First-principles data

Ag2InGaO4 in No. 58 by PBEsol -> conduction-band effective mass 0.31 m_0
GaPbIO6 in No. 149 by LDA -> conduction-band effective mass 0.47 m_0
BiGaO2S in P4mm by LDA -> conduction-band effective mass 0.30 m_0
PdGeS2Se in No. 12 by LDA -> conduction-band effective mass 0.36 m_0
RbNaBe2P2 in No. 99 by optB88-vdW -> conduction-band effective mass 0.23 m_0
Ba2LuAsO6 in No. 225 by SCAN -> conduction-band effective mass 0.37 m_0
InAlO3 in No. 12 by BEEF-vdW -> conduction-band effective mass 0.27 m_0
Li2CdSiSe2Te2 in C2 by PBEsol -> conduction-band effective mass 0.17 m_0